DFT results

crystal & symmetry & theory & result \\
\hline
Rb2SrPu2O7 & I4/mmm, no. 139 & r2SCAN & electron density of states mass 6.6 m_e; effective density of conduction states at 300 K 4.3e+20 per cm³; distance to the next conduction band of its spin 0.07 eV; hole mass 5.9 m_e; hole density of states mass 13 m_e; effective density of valence states at 300 K 1.2e+21 per cm³ \\
Y4CuTe & Pnma, no. 62 & r2SCAN & field gradient Vzz (Cu) 3.02 ×10²¹ V/m²; field gradient's asymmetry (Cu) 0.44; quadrupole coupling size (Cu) 16.1 MHz; highest NQR line (Cu) 8.28 MHz; field gradient Vzz (Te) -10.5 ×10²¹ V/m²; field gradient's asymmetry (Te) 0.54 \\
TiCoIrZn & F-43m, no. 216 & r2SCAN & electrons per atom (filled shells, Ti 3d) 2.9; band centre from the Fermi level (filled shells, Ti 3d) -2.47 eV; electrons per atom (filled shells, Co 3d) 7.9; band centre from the Fermi level (filled shells, Co 3d) -1.81 eV; electrons per atom (filled shells, Ir 5d) 8.2; band centre from the Fermi level (filled shells, Ir 5d) -3.12 eV \\
LaY4Se5 & R-3m, no. 166 & r2SCAN & formation energy -2.06 eV/atom \\